Relaxed structures from a DFT study of As on Si's site next to Cl on C's site in SiC (P63mc); 4H polytype

They can include metastable forms, forms that only their symmetry keeps from distorting, and reference structures, such as a clean host or a free molecule. Many lattices were held, and may come from another functional. Learned potentials proposed many of the starting structures, and made any amorphous part.

A supercell with the defect (1 As, 47 C, 1 Cl and 47 Si atoms, charge -1, net moment 1 μB), relaxed in r2SCAN:
96
Lattice="9.2337 5.3311 0 -9.2337 5.3311 0 0 5.3311 10.0772" pbc="T T T"
Si 1.539 2.666 0.006
Si 4.594 2.669 0.015
Si -6.111 5.322 0.004
Si -3.031 5.335 0.037
Si -0.045 5.33 0.037
Si 3.065 5.305 0.019
Si -1.538 7.995 0.005
Si 1.568 7.965 0.002
Si 4.615 7.999 0.003
Si 0.223 10.533 0.094
Si -1.537 3.315 0.237
Si 5.687 5.06 0.199
C 1.536 2.663 1.893
C -6.156 5.327 1.89
C 3.06 5.337 1.904
C -3.116 5.359 1.92
C 0.035 5.363 1.92
C -4.637 7.981 1.898
C -1.54 7.999 1.893
C 1.555 8.001 1.884
C 4.621 7.99 1.889
C 0.03 10.646 1.913
C -1.536 2.634 1.952
C 6.152 5.326 1.952
Si -1.54 4.464 2.44
Si 0.005 1.772 2.529
Si -4.621 4.445 2.521
Si 4.59 4.428 2.505
Si 1.543 4.45 2.527
Si -6.157 7.095 2.528
Si -3.104 7.114 2.521
Si 0.024 7.119 2.52
Si 3.077 7.098 2.525
Si 6.161 7.103 2.533
Si -1.534 9.777 2.521
Si 1.566 9.759 2.538
C -1.538 4.424 4.372
C 1.553 4.426 4.404
C -6.16 7.097 4.42
C -3.102 7.128 4.393
C 0.026 7.127 4.393
C 3.081 7.1 4.418
C 6.149 7.107 4.422
C -4.625 9.767 4.418
C -1.533 9.792 4.396
C 1.545 9.769 4.424
C 4.601 9.758 4.398
C 0.008 12.433 4.419
Si -3.075 5.328 4.98
Si -0.002 5.327 4.981
Si 3.078 5.324 5.038
Si -7.693 7.992 5.041
Si -4.625 7.999 5.029
Si -1.538 8.001 4.997
Si 1.546 7.992 5.033
Si 4.615 7.994 5.039
Si 7.696 8.006 5.012
Si -3.083 10.662 5.031
Si 0.002 10.662 5.039
Si 3.081 10.658 5.041
As -1.541 6.224 6.778
C 0.118 5.265 6.902
C -4.616 7.993 6.918
C 1.535 7.989 6.921
C 4.609 7.989 6.926
C -1.538 8.137 6.908
C 6.037 10.596 6.899
C -6.144 10.658 6.93
C -3.078 10.675 6.92
C 0.003 10.672 6.923
C 3.066 10.655 6.926
C -1.535 13.34 6.911
C 1.549 13.318 6.932
Si 1.57 6.22 7.564
Si -6.151 8.883 7.561
Si -3.101 8.912 7.566
Si 0.021 8.909 7.571
Si 3.073 8.881 7.559
Si 6.146 8.86 7.561
Si 1.536 11.548 7.572
Si -4.613 11.552 7.569
Si -1.538 11.562 7.553
Si 4.585 11.557 7.562
Si 0.013 14.191 7.562
C 6.16 8.834 9.436
C -3.138 8.901 9.428
C 0.061 8.897 9.429
C 3.057 8.871 9.439
C -1.535 11.591 9.43
C 4.569 11.579 9.435
Cl -1.538 6.202 9.518
C 1.57 6.217 9.46
C -6.152 8.885 9.455
C 1.528 11.544 9.459
C -4.607 11.555 9.457
C 0.019 14.19 9.459

A supercell with the defect (1 As, 47 C, 1 Cl and 47 Si atoms, charge -1, net moment 1 μB), relaxed in HSE06:
96
Lattice="9.2337 5.3311 0 -9.2337 5.3311 0 0 5.3311 10.0772" pbc="T T T"
Si -4.62 2.668 0.003
Si 1.54 2.667 0.005
Si 4.594 2.667 0.013
Si -6.112 5.322 0.003
Si -3.033 5.336 0.035
Si -0.042 5.332 0.036
Si 3.063 5.307 0.018
Si -1.538 7.995 0.005
Si 1.568 7.965 0.001
Si 0.224 10.533 0.094
Si -1.537 3.315 0.238
Si 5.686 5.059 0.2
C 1.537 2.662 1.893
C -6.156 5.327 1.889
C 3.062 5.337 1.903
C -3.115 5.358 1.92
C 0.034 5.362 1.92
C -4.636 7.982 1.898
C -1.54 7.999 1.893
C 1.554 8.002 1.884
C 4.621 7.99 1.889
C 0.031 10.645 1.914
C -1.535 2.636 1.954
C 6.151 5.325 1.953
Si -1.539 4.464 2.445
Si 0.005 1.772 2.529
Si -4.621 4.444 2.52
Si 1.544 4.45 2.526
Si 4.589 4.427 2.509
Si -6.157 7.095 2.527
Si -3.103 7.114 2.522
Si 0.023 7.119 2.52
Si 3.077 7.098 2.524
Si 6.16 7.104 2.533
Si -1.534 9.778 2.521
Si 1.567 9.758 2.539
C -1.538 4.425 4.375
C 1.554 4.425 4.403
C -6.16 7.097 4.419
C -3.101 7.127 4.395
C 0.026 7.127 4.395
C 3.081 7.1 4.418
C 6.149 7.106 4.422
C -4.625 9.767 4.42
C -1.533 9.792 4.395
C 1.545 9.768 4.424
C 4.6 9.757 4.397
C 0.009 12.433 4.419
Si -3.077 5.327 4.979
Si -0.001 5.326 4.98
Si 3.078 5.324 5.038
Si -7.693 7.992 5.04
Si -4.625 7.999 5.029
Si -1.538 8.003 4.996
Si 1.546 7.992 5.033
Si 4.615 7.993 5.038
Si 7.696 8.006 5.012
Si -3.083 10.661 5.03
Si 0.002 10.662 5.038
Si 3.082 10.657 5.04
As -1.542 6.224 6.777
C 0.114 5.268 6.901
C -4.616 7.993 6.918
C 1.536 7.989 6.921
C 4.608 7.989 6.926
C -1.538 8.133 6.907
C 6.04 10.598 6.898
C -6.144 10.658 6.93
C -3.078 10.675 6.919
C 0.003 10.672 6.923
C 3.066 10.655 6.926
C -1.535 13.339 6.911
C 1.549 13.319 6.931
Si 1.569 6.221 7.564
Si -6.151 8.883 7.561
Si -3.101 8.912 7.566
Si 0.021 8.909 7.57
Si 3.073 8.881 7.559
Si 6.146 8.86 7.561
Si 1.536 11.548 7.571
Si -4.613 11.552 7.569
Si -1.538 11.562 7.553
Si 4.585 11.557 7.562
Si 0.013 14.191 7.561
C 6.159 8.833 9.436
C -3.138 8.902 9.428
C 0.061 8.899 9.43
C 3.059 8.872 9.44
C -1.535 11.59 9.431
C 4.568 11.579 9.436
Cl -1.535 6.201 9.521
C 1.571 6.217 9.459
C -6.153 8.885 9.454
C 1.528 11.545 9.458
C -4.608 11.554 9.457
C 0.019 14.19 9.459

A supercell with the defect (1 As, 47 C, 1 Cl and 47 Si atoms, charge -1, net moment 1 μB), relaxed in PBEsol:
96
Lattice="9.2337 5.3311 0 -9.2337 5.3311 0 0 5.3311 10.0772" pbc="T T T"
Si 1.544 2.668 0.009
Si 4.594 2.679 0.017
Si -6.117 5.322 0.005
Si -3.057 5.349 0.025
Si -0.018 5.343 0.026
Si 3.073 5.306 0.023
Si -1.539 7.992 0.009
Si 1.57 7.971 0.002
Si 4.61 8.001 0.007
Si 0.24 10.526 0.1
Si -1.536 3.239 0.208
Si 5.664 5.046 0.209
C -1.535 2.651 1.95
C 1.538 2.661 1.894
C -6.155 5.327 1.889
C -3.103 5.349 1.91
C 3.056 5.34 1.905
C 0.02 5.352 1.911
C -4.636 7.978 1.899
C -1.54 8 1.897
C 1.551 7.998 1.883
C 4.62 7.99 1.891
C 0.027 10.65 1.917
C 6.157 5.333 1.954
Si 0.006 1.772 2.53
Si -4.62 4.444 2.516
Si 1.543 4.449 2.523
Si 4.59 4.429 2.497
Si -1.54 4.464 2.477
Si -6.155 7.093 2.53
Si -3.101 7.112 2.519
Si 0.02 7.117 2.519
Si 3.074 7.097 2.525
Si 6.16 7.105 2.535
Si -1.533 9.782 2.52
Si 1.565 9.758 2.534
C -1.538 4.425 4.387
C 1.555 4.424 4.401
C -6.16 7.097 4.42
C -3.099 7.123 4.395
C 0.024 7.122 4.396
C 3.081 7.1 4.418
C 6.15 7.108 4.422
C -4.623 9.766 4.414
C -1.532 9.793 4.396
C 1.545 9.768 4.421
C 4.6 9.757 4.394
C 0.008 12.434 4.419
Si -3.085 5.326 4.983
Si 0.007 5.324 4.984
Si 3.081 5.324 5.035
Si -7.692 7.991 5.041
Si -4.624 8 5.027
Si -1.538 8.006 4.994
Si 1.546 7.992 5.032
Si 4.614 7.993 5.039
Si 7.696 8.001 5.018
Si -3.084 10.661 5.028
Si 0.004 10.662 5.037
Si 3.081 10.658 5.039
As -1.542 6.223 6.785
C 0.12 5.264 6.905
C -4.614 7.994 6.917
C 1.535 7.991 6.92
C 4.608 7.99 6.924
C -1.538 8.139 6.911
C 6.034 10.594 6.902
C -6.144 10.658 6.926
C -3.079 10.677 6.918
C 0.005 10.674 6.922
C 3.066 10.656 6.923
C -1.535 13.336 6.913
C 1.551 13.319 6.931
Si 1.572 6.223 7.564
Si -6.15 8.885 7.56
Si -3.103 8.916 7.564
Si 0.022 8.913 7.569
Si 3.073 8.883 7.558
Si 6.145 8.857 7.564
Si 1.538 11.55 7.568
Si -4.616 11.553 7.565
Si -1.538 11.558 7.555
Si 4.582 11.559 7.563
Si 0.013 14.188 7.564
C 6.167 8.831 9.434
C -3.134 8.911 9.434
C 0.058 8.906 9.436
C 3.056 8.874 9.437
C -1.535 11.575 9.44
C 4.57 11.587 9.435
Cl -1.54 6.224 9.516
C 1.573 6.224 9.457
C -6.152 8.888 9.453
C 1.534 11.548 9.454
C -4.615 11.561 9.454
C 0.014 14.187 9.458

A supercell with the defect (1 As, 47 C, 1 Cl and 47 Si atoms, charge -1, net moment 1 μB), relaxed in RPBE:
96
Lattice="9.2337 5.3311 0 -9.2337 5.3311 0 0 5.3311 10.0772" pbc="T T T"
Si 1.543 2.667 0.008
Si 4.594 2.68 0.018
Si -6.116 5.323 0.005
Si -3.052 5.347 0.027
Si -0.023 5.34 0.028
Si 3.075 5.304 0.023
Si -1.539 7.992 0.008
Si 1.569 7.97 0.002
Si 4.61 8 0.006
Si 0.237 10.527 0.099
Si -1.537 3.257 0.215
Si 5.659 5.043 0.211
C 1.538 2.662 1.894
C -6.156 5.327 1.889
C 3.055 5.34 1.907
C -3.106 5.351 1.912
C 0.023 5.354 1.913
C -4.636 7.977 1.9
C -1.54 7.999 1.896
C 1.552 7.999 1.883
C 4.62 7.99 1.891
C 0.027 10.649 1.917
C -1.535 2.645 1.951
C 6.158 5.333 1.955
Si 0.006 1.771 2.53
Si -4.621 4.444 2.518
Si 1.543 4.449 2.525
Si 4.59 4.429 2.495
Si -1.54 4.463 2.469
Si -6.156 7.093 2.53
Si -3.102 7.112 2.52
Si 0.021 7.118 2.519
Si 3.074 7.098 2.526
Si 6.16 7.105 2.536
Si -1.533 9.782 2.521
Si 1.565 9.758 2.534
C -1.538 4.425 4.382
C 1.554 4.424 4.403
C -6.161 7.097 4.42
C -3.1 7.125 4.395
C 0.026 7.124 4.395
C 3.081 7.1 4.418
C 6.15 7.108 4.422
C -4.624 9.767 4.413
C -1.533 9.793 4.397
C 1.545 9.768 4.421
C 4.6 9.757 4.395
C 0.008 12.433 4.419
Si -3.083 5.327 4.982
Si 0.005 5.325 4.984
Si 3.081 5.324 5.035
Si -7.692 7.991 5.041
Si -4.625 8.001 5.026
Si -1.538 8.005 4.995
Si 1.546 7.992 5.031
Si 4.615 7.994 5.039
Si 7.696 8.002 5.016
Si -3.084 10.661 5.028
Si 0.003 10.662 5.037
Si 3.081 10.658 5.039
As -1.541 6.223 6.784
C 0.125 5.261 6.906
C -4.614 7.994 6.916
C 1.535 7.99 6.919
C 4.607 7.989 6.924
C -1.538 8.144 6.912
C 6.03 10.591 6.902
C -6.143 10.658 6.927
C -3.079 10.678 6.918
C 0.005 10.675 6.922
C 3.065 10.655 6.924
C -1.535 13.337 6.912
C 1.551 13.318 6.931
Si 1.574 6.223 7.565
Si -6.15 8.885 7.56
Si -3.104 8.917 7.564
Si 0.023 8.913 7.569
Si 3.073 8.882 7.558
Si 6.145 8.856 7.563
Si 1.538 11.549 7.57
Si -4.615 11.553 7.567
Si -1.538 11.559 7.554
Si 4.581 11.559 7.563
Si 0.014 14.187 7.564
C 6.168 8.831 9.432
C -3.136 8.908 9.432
C 0.059 8.903 9.434
C 3.055 8.872 9.436
C -1.535 11.578 9.437
C 4.57 11.588 9.433
Cl -1.541 6.22 9.517
C 1.573 6.223 9.457
C -6.153 8.888 9.452
C 1.534 11.546 9.457
C -4.613 11.56 9.456
C 0.014 14.187 9.457
